Calculations on Bi on Si's site next to Pt on Si's site in diamond cubic Si (Fd-3m) (charge 0, spin 1/2, about Cs symmetry, nucleus: Si with 3 Si at 2.32 to 2.35 Å and 1 Pt at 2.33 Å, 2.33 Å from the atom with the most spin) with PBEsol on HSE06 geometries (remark: the ground state is unsure; rough, as it's sensitive to the k-mesh; the isotropic part lacks core polarization) yield a ²⁹Si isotropic hyperfine coupling constant of -1.35 MHz and a ²⁹Si dipolar hyperfine coupling T (A∥ = a$_{iso}$ + 2T) of -5.70 MHz.